r2SCAN ΔSCF gives B on N's site next to C on N's site in h-BN (P63/mmc) (at the measured lattice, charge -1, atom: B with 3 B at 1.57 to 1.60 Å, part of the defect) (remark: such values missed their lab check, which had only other elements) a B 1s core-level binding energy shift from the defect-free crystal of -5.56 eV, an initial-state contribution to the B 1s core-level shift relative to the perfect crystal of -4.52 eV and a final-state contribution to the B 1s core-level shift relative to the perfect crystal of -1.04 eV.